Computed values

r²SCAN gives a (041) slab of orthorhombic AcGeSn (Cmmm) a work function of 3.41 eV.

r²SCAN predicts that a (10-2) slab of monoclinic Mg4N4OSr3 (P2/m) has a surface energy of 0.84 J/m².

G₀W₀@r2SCAN predicts that monoclinic AgAlBeTe3 (Cc) (start: r²SCAN, carriers: holes) has a hole mass by G0W0, in the lightest direction of 0.49 mₑ, a hole mass by G0W0, in the heaviest direction of 0.83 mₑ, an assured density-of-states mass of the holes by G0W0 of 0.68 mₑ, a complexity factor of the holes by G0W0 of 1.1 and an assured complexity factor of the holes by G0W0 of 1.1.

r²SCAN gives trigonal N3Pb2S2Sc6 (P-3m1) a largest atomic moment of 0.08 μB, a magnetisation of 0.04 T and a size of the spin polarisation at Fermi level of 2 %.

r2SCAN+D4 predicts that trigonal Bi20Se3 (P-3m1) has a volume of 35.0 Å³ per atom.

r2SCAN+U predicts that tetragonal HfO40V15 (I4) has an energy of formation of -2.33 eV per atom.

PBEsol predicts that TaNbBC (Cmcm) has a volume of 11.2 Å³ per atom.

r2SCAN+rVV10 gives a (10-11) slab of trigonal GaInS3 (P31c) (remark: perhaps lowered by a distortion) a surface energy of 0.65 J/m².

r2SCAN+rVV10 predicts that a neutral Te vacancy in Nd3SiTe2 (Immm) (remark: 4f moments left out) has a change of the net moment by a vacancy of 0.00 μB.

r²SCAN predicts that KBaScWO6 (P42/mmc) has a density of 6.26 g/cm³, an energy above competing phases of 6 meV/atom and a cohesive energy of 6.18 eV/atom.

r²SCAN gives a (10-14) slab of trigonal IrPd3Te4 (P-3m1) a surface energy of 0.52 J/m².

r²SCAN predicts that orthorhombic La2Si3 (Cmcm) has a density of 5.17 g/cm³, an energy above competing phases of 20 meV/atom, a cohesive energy of 5.12 eV/atom and a states at Fermi level of 0.56 per eV per atom.

r2SCAN+rVV10 predicts that monoclinic NbO5V (P21/m) (no spin) has an energy of formation of -2.68 eV per atom.

r²SCAN predicts that Y15Ga3TeS11 (P1) has a volume of 22.7 Å³ per atom.

r2SCAN+U predicts that trigonal BaO2Zn (P3121) has a shear modulus of 36 GPa and a Young's modulus of 97 GPa.

r²SCAN predicts that tetragonal CuGa5Ti2 (P4/mmm) has a density of 7.16 g/cm³, an energy above competing phases of -11 meV/atom, a cohesive energy of 3.84 eV/atom and a states at Fermi level of 0.27 per eV per atom.

In the lab, SiC (phase not stated) shows a shear modulus of 187 GPa (ceramic). In the lab, SiC (α, P63mc) shows a Young's modulus of 400 GPa (ceramic, sintered). r²SCAN predicts that 9R-SiC (R3m) has a shear modulus of 202 GPa and a Young's modulus of 467 GPa.

r²SCAN gives trigonal Cu8MgSc3 (P3m1) (remark: −1.51 eV on another face) an adsorption energy of OH by r2SCAN of -2.54 eV.

r²SCAN predicts that a (001) slab of tetragonal Al7MoRu5 (P4/nmm) has a surface energy of 1.35 J/m².

r2SCAN+D4 gives Lu2C (P42/mnm) a volume of 19.6 Å³ per atom.

r²SCAN predicts that a (112) slab of monoclinic B13Hf2Sc5 (Pm) has a surface energy of 2.35 J/m².

r²SCAN predicts that tetragonal CuIr2Mn (P4/nmm) has a largest atomic moment of 3.25 μB, a magnetisation of 0.00 T, a size of the spin polarisation at Fermi level of 0.00 % and a lead of parallel spins over the best other order of -266 meV per magnetic atom.

r²SCAN gives a (111) slab of tetragonal Al2CoGa (P42/mnm) an adsorption energy of whole H2 in r2SCAN of -0.70 eV.

r²SCAN gives cubic CrO6Re (Fm-3m) a density of 5.66 g/cm³, an energy above competing phases of 177 meV/atom, a cohesive energy of 5.10 eV/atom and a states at Fermi level of 0.20 per eV per atom.

r2SCAN+rVV10 predicts that tetragonal OSc2Y2 (P4/mmm) has a shear modulus of 48 GPa and a Young's modulus of 117 GPa.

r2SCAN+rVV10 gives trigonal PbS4SnTa2 (P3m1) a density of 7.97 g/cm³, an energy above competing phases of 79 meV/atom, a cohesive energy of 5.37 eV/atom and a states at Fermi level of 0.45 per eV per atom.

r²SCAN predicts that rhombohedral AlIn3Pd4 (R3) has a density of 9.70 g/cm³, an energy above competing phases of 39 meV/atom, a cohesive energy of 4.02 eV/atom and a states at Fermi level of 0.31 per eV per atom.

r2SCAN+rVV10 gives a (10-11) slab of hexagonal Ge2Nb (P6222) a surface energy of 1.74 J/m².

r²SCAN predicts that hexagonal OsRe3YZr (P63mc) has a density of 14.48 g/cm³, a cohesive energy of 7.10 eV/atom and a states at Fermi level of 0.78 per eV per atom.

r²SCAN gives a neutral vacant Se site in palladseite (Pd17Se15) (Se-rich) a defect formation energy of 2.10 eV.

a hydrogen-like model (on r2SCAN+rVV10's band mass) gives Bi-site Pb in orthorhombic Bi5Cl4I4La3O8 (Pmm2) (remark: a hydrogen-like estimate) a defect's deepest level, from the nearer band edge of 0.01 eV and a dopant acceptor level above the valence-band top of 0.01 eV.

HSE06 gives monoclinic GdHg7LiS8Se8Zn7 (Cm) a calculated least direct gap of 1.34 eV.